Simulation summary

formula  symmetry  system  method  N(E) within ~0.2 eV of E$_F$ [states/eV per atom]
MgZr2Pt  P4mm  (110) surface, 7.0 Å film  DFT (r2SCAN)  0.858